Simulation summary

## interstitial hydrogen near the interfaces of SiO₂ on the polar basal faces of 4H-SiC, 4.6 Å into the 4H-SiC from interface 1, the Si face, (0001), of 4H-SiC against SiO2, bonded to 1 C + 1 Si at charge +1, bonded to 3 Si at charge -1
TASK results
remark: one site in one model; its depth differs with its charge; the same calculation in HSE06 missed its lab check
transition level above valence band of 4H-SiC (+1/-1): 1.48 eV